orthorhombic Ti₂MoN₃ [Immm]; AM05; DOS near E_F (about ±0.2 eV) 0.441 states/eV per atom
tetragonal Ba₂ZrNbO₆ [P4/mmm], (100) in-plane biaxial strain of -1.6%; PBE; DOS near E_F (about ±0.2 eV) 0.204 states/eV per atom
tetragonal NbTiO₄ [I4̄m2]; BLYP; DOS near E_F (about ±0.2 eV) 0.601 states/eV per atom; spin polarization near E_F 70.55 %; largest atomic spin magnetic moment 0.462 μB
tetragonal Ba₃La₂Bi₃ [P4̄m2], at the lattice parameters of Ba₃Ca₂Bi₃; PBEsol; DOS near E_F (about ±0.2 eV) 1.270 states/eV per atom